First-principles data

a-SiO2/a-InGaZnO4 stack (model 2), Ga atom (bonded to 5 O at 1.85 to 2.13 Å; 2.7 Å from the defect's centre; 4.3 Å into the amorphous InGaZnO4 from the interface) at an O vacancy with added F (charge +1; 1.9 Å into the amorphous InGaZnO4 from the interface) in a stack by DFT-HSE06 (remark: one small model of the interface) → intrinsic-atomic-orbital (IAO) charge of Ga (ground state) 1.05 e